First-principles data

* otherwise clean Si(001)-2×1, with its top layer of Ge, reaction AsH* → As* + H* (decomposition of an adsorbed fragment; the group's H moves to a surface Ge atom that is two bonds from its site) bridging the two atoms of one dimer (Ge and Ge), 2.36 nm² cell: rev-vdW-DF2//r2SCAN+rVV10 (remark: r2SCAN+rVV10 missed its lab check on barriers; the path was followed in a higher electronic state) activation energy E_a 0.91 eV, reverse activation barrier E_a,r 0.45 eV
* single Pt adatom at a type-A step edge (square microfacet) of Hf(0001): transition-state theory on PBEsol (remark: the same calculation in r2SCAN+rVV10 missed its lab check on barriers; the prefactor is assumed, and may be tenfold off) Γ_ex per path for step descent at 25 °C 0.17 s⁻¹, Γ_ex per path for step descent at 100 °C 74 s⁻¹, Γ_ex per path for step descent at 250 °C 74000 s⁻¹, Γ_ex per path for step descent at 400 °C 3.4e+06 s⁻¹
* Al4Sb3As (P-43m), Si_As center, an ordered alloy: DD-RSH-CAM + a hydrogenic model with r2SCAN's band mass (remark: spin-orbit coupling matters here, and is left out; this method missed its lab check) charge-state transition level (0/−) referenced to the VBM 0.06 eV, charge-state transition level (0/−) under the CBM 1.41 eV
* an intermediate of the gas-phase ligand exchange NiCl2 + AlI3 → NiClI + AlClI2, triplet, with both the old and the new bonds: ωB97M-V//ωB97X-D3(BJ) (ωB97X-V for some structures) (remark: not checked against measurements) enthalpy at 298 K with respect to the infinitely separated reactants -169.6 kJ mol⁻¹
* monoclinic hafnia (P2_1/c), Ta_Hf-Sn_Hf associate, net spin 1 μB at charge -2 and 2 μB at charge -3: DFT (r2SCAN) (remark: the pair isn't bound at some charges; one charge would lose its carrier to a band; from an extrapolated curve; such barriers missed their lab check, and real ones can be far lower) Marcus-theory energy barrier to electron capture, initial charge -2 0.25 eV
* CH2CCH surface species on a Ni2Al3(10-11) slab with aluminum termination: r2SCAN+rVV10//rev-vdW-DF2 (remark: the same calculation in rev-vdW-DF2 missed its lab check) E_form using CH4 gas and H2 gas as references 2.79 eV
* zinc-blende GaSb (F-43m), Rh on Ga's site: hybrid DFT (HSE06) (remark: an unsure finite-size correction; spin-orbit coupling matters here, and is left out; less sure for a partly filled d or f shell; a lower state may be missing) charge-state transition level (0/−) referenced to the VBM 0.50 eV, charge-state transition level (0/−) under the CBM 0.38 eV
* glassy InGaZnO4, reaction In-O + NH3 → In-NH2 + H-O of one molecule with one In-O bond, at one 2.27 Å bond picked for a low product, with the attacked In bonded to 5 O, and the leaving O to 1 Ga, 2 Zn and 1 In at angles of 90°, 95° and 118° to the bond: rev-vdW-DF2 on r2SCAN+rVV10 geometries (remark: the same calculation in r2SCAN+rVV10 missed its lab check on reaction energies; a learned potential made the glass; other bonds change too; the search is unsure in glasses with a metal; the attacked bond doesn't fully break; includes a lasting rearrangement of the glass) reaction energy relative to the gas-phase molecule and the pristine glass (negative = exothermic) -0.03 eV
* distorted, bare (100) slab of cubic TaN, surface Ta atom (bonded to 5 N, and to O of the adsorbate; 0.6 Å below the adsorbate-free surface's top heavy atom; one of 3 alike) beside intact adsorbed Si(OEt)4, coverage 0.65 per nm²: RPBE ΔSCF on r2SCAN+rVV10 geometries (remark: its lab check passed, but had no case like this; the thin slab distorts; the surface is metastable, as it has a lower form; the slab is probably too thin, so it may be 0.4 eV off; its calibration, in a metal, may not carry over) E_B(Ta 4f7/2) (E_F = 0, calibrated to one experimental line) 23.83 eV
* Al(CH3)Cp adsorbed on Al-terminated D023-ZrAl3(110): r2SCAN+rVV10//rev-vdW-DF2 (remark: the same calculation in rev-vdW-DF2 missed its lab check; some starts fell apart, so it may be short-lived) formation energy with Al(s), CH4(g) and H2(g) as reference states 6.03 eV
* isolated slab with 6 metal-atom layers built from bulk ferroelectric Pca21 Hf0.5Zr0.5O2 in the (010) orientation, polar axis c, Hf and Zr in alternate planes, with 2 × (O added as a peroxide) on each face per 27 Å² cell: r2SCAN on r2SCAN+rVV10 geometries (remark: not checked against measurements) magnitude of the vacuum-level step across the film 1.18 eV
* α-quartz silicon dioxide, H_i-C_Si associate, net spin 0 μB at charge +1 and 1 μB at charge 0, in a metastable form at charge 0: DD-r2SCAN (remark: one charge is never the lowest (negative U); one vibration describes it poorly; other motions may carry the capture; such barriers missed their lab check, and real ones can be far lower) Marcus-theory energy barrier to electron capture, initial charge +1 0.16 eV